Computed values

Formula; Space group; Case; Theory; Result
Hf2ZrTiS8; P2/m; +4.5% uniaxial strain along [010]; PBE+D3(BJ); "lattice constant a 8.234 Å; lattice constant b 3.722 Å; lattice constant c 8.417 Å; density 4.858 g/cm³; mean distance to the nearest neighbour 2.496 Å; shortest distance from Zr to its first shell of neighbours 2.551 Å"
LiFe6Ga4; R-3m; -4.5% biaxial strain in the (0001) plane; DFT-PBEsol; "lattice constant a 4.765 Å; lattice constant c 19.78 Å; density 7.953 g/cm³; mean distance to the nearest neighbour 2.389 Å; shortest distance from Fe to its first shell of neighbours 2.334 Å; longest distance from Fe to its first shell of neighbours 2.740 Å"